Calculated properties

Hf₃Mn₄Al (No. 166) | PET-OMat-S (machine-learned potential) | K_0: 142 GPa
TiCo₆Pt₅ (No. 65) | DFT-PBEsol | K_0: 241 GPa
W₂MoCo₂Si₄ (No. 156) | DFT-PBEsol | K_0: 201 GPa
La₄SnPTe₂ (No. 10) | DFT-PBEsol | K_0: 61 GPa
RbLaS2 (R-3m) | PET-OMAD-S (machine-learned potential) | K_0: 33 GPa
titanium monoantimonide (TiSb) (No. 198) | DFT (r2SCAN) | K_0: 111 GPa
MgSbTe₂I (No. 12) | DFT-PBEsol | K_0: 27 GPa
La₂Rh₃Ag (No. 166) | DFT (r2SCAN) | K_0: 125 GPa
InAl3N3As (Cm) | PET-OMat-S (machine-learned potential) | K_0: 61 GPa
HfPdNiAl (No. 164) | SevenNet-0 (machine-learned potential) | K_0: 157 GPa
Ca₃BeN₂O (No. 123) | DFT (r2SCAN) | K_0: 99 GPa
RuMo₂Si₂ (No. 12) | PET-OMat-S (machine-learned potential) | K_0: 218 GPa